Simulation summary

When GaS monolayer, free-standing, with one top-side S point vacancy and one Sn atom (at the highest point of the minimum-energy path through the sheet) is calculated with r2SCAN+rVV10, the height above the sheet's mid-plane is -0.09 Å, the Bader charge of Sn is 0.48 e, the Hirshfeld moment of Sn is 0.00 μB, the net spin moment is 0 μB, the shortest Sn-Ga distance is 2.47 Å and the shortest Sn-S distance is 2.60 Å.
When one Ir atom on free-standing monolayer 1H-MoS2 with one S vacancy in the top face, under 6% biaxial tensile strain (at the highest point of the minimum-energy path through the sheet) is calculated with r2SCAN+rVV10, the height above the sheet's mid-plane is -0.65 Å, the Bader charge of Ir is -0.13 e, the Hirshfeld moment of Ir is 0.05 μB, the net spin moment is 1 μB, the shortest Ir-S distance is 2.22 Å and the shortest Ir-Mo distance is 2.45 Å.
When single Zn atom on Se-deficient freestanding monolayer 1H-MoSe2, one Se atom removed from the top surface (at the highest point of the minimum-energy path through the sheet) is calculated with r2SCAN+rVV10, the height above the sheet's mid-plane is -0.06 Å, the Bader charge of Zn is 0.33 e, the Hirshfeld moment of Zn is 0.13 μB, the net spin moment is 2 μB, the shortest Zn-Se distance is 2.37 Å and the shortest Zn-Mo distance is 2.43 Å.
When one V atom on a substrate-free 1T-SnS2 single layer with an isolated S vacancy in the upper atomic plane of S (at the highest point of the minimum-energy path through the sheet) is calculated with r2SCAN+rVV10, the height above the sheet's mid-plane is 1.91 Å, the Bader charge of V is 1.06 e, the Hirshfeld moment of V is 2.79 μB, the net spin moment is 3 μB, the shortest V-S distance is 2.35 Å and the shortest V-Sn distance is 2.62 Å.
We ran rev-vdW-DF2 on single Au atom on free-standing monolayer 1H-TaS2 with one S of the top layer substituted by O (adsorbed state for incidence from below) (remark: the same calculation in r2SCAN+rVV10 missed its lab check) and found that its height above the sheet's mid-plane is -2.96 Å.
When single Cu atom on free-standing monolayer 1H-WS2 with one S of the top layer substituted by O (adsorbed state for incidence from below) is calculated with r2SCAN+rVV10 (remark: this method missed its lab check), the height above the sheet's mid-plane is -2.85 Å.
We ran r2SCAN+rVV10 on single Mo atom on freestanding 1H-MoS2 monolayer with two adjacent S vacancies in the top S layer (as adsorbed, incident from above) (remark: this method missed its lab check) and found that its height above the sheet's mid-plane is 1.87 Å.
When one Sb atom on free-standing monolayer GaSe with one Se vacancy in the upper face (where it lands from above) is calculated with r2SCAN+rVV10 (remark: this method missed its lab check), the height above the sheet's mid-plane is 2.30 Å.
We ran r2SCAN+rVV10 on single Ti atom on Se-deficient freestanding monolayer 1H-WSe2, one Se atom removed from the top surface (at the highest point of the minimum-energy path through the sheet) and found that its height above the sheet's mid-plane is 0.41 Å, its Bader charge of Ti is 1.30 e, its Hirshfeld moment of Ti is 0.16 μB, its net spin moment is 0 μB, its shortest Ti-Se distance is 2.40 Å and its shortest Ti-W distance is 2.48 Å.
When GaS monolayer, free-standing, with one top-side S point vacancy and one Al atom (as adsorbed, incident from above) is calculated with r2SCAN+rVV10 (remark: this method missed its lab check), the height above the sheet's mid-plane is 3.75 Å.
When one In atom on free-standing monolayer GaSe with one Se vacancy in the upper face (at the transition state for passing through) is calculated with r2SCAN+rVV10, the height above the sheet's mid-plane is -0.42 Å, the Bader charge of In is 0.80 e, the Hirshfeld moment of In is 0.04 μB, the net spin moment is 1 μB, the shortest In-Se distance is 2.55 Å and the shortest In-Ga distance is 2.66 Å.
When single Au atom on free-standing monolayer 1H-WSe2 with a V_WSe3 vacancy complex (one W and three neighbouring Se, cut from the upper face) (at the highest point of the minimum-energy path through the sheet) is calculated with r2SCAN+rVV10, the height above the sheet's mid-plane is -1.48 Å, the Bader charge of Au is -0.30 e, the Hirshfeld moment of Au is 0.03 μB, the net spin moment is 1 μB, the shortest Au-Se distance is 2.63 Å and the shortest Au-W distance is 2.68 Å.
When one V atom on free-standing monolayer 1H-WSe2 with one W vacancy (where it lands from above) is calculated with r2SCAN+rVV10 (remark: this method missed its lab check), the height above the sheet's mid-plane is 2.42 Å.
We ran r2SCAN+rVV10 on Li adatom on freestanding h-BN (monolayer) with a Stone-Wales bond-rotation defect (at the highest point of the minimum-energy path through the sheet) (remark: the atom heals the defect) and found that its height above the sheet's mid-plane is 0.01 Å, its Bader charge of Li is 0.86 e, its Hirshfeld moment of Li is 0.01 μB, its net spin moment is 1 μB, its shortest Li-N distance is 1.68 Å and its shortest Li-B distance is 1.88 Å.
We ran r2SCAN+rVV10 on one Li atom on free-standing monolayer 1T-TiS2 with one S vacancy in the upper face (where it lands from below) (remark: this method missed its lab check) and found that its height above the sheet's mid-plane is -2.67 Å.
When single Ta atom on free-standing monolayer 1H-WSe2 with one Se of the top layer substituted by O (at the site of strongest binding) is calculated with r2SCAN+rVV10 (remark: a lower state that displaces an atom of the sheet isn't counted), the height above the sheet's mid-plane is 1.55 Å, the Bader charge of Ta is 1.34 e, the Hirshfeld moment of Ta is 0.17 μB, the net spin moment is 1 μB, the shortest Ta-O distance is 1.97 Å and the shortest Ta-W distance is 2.41 Å.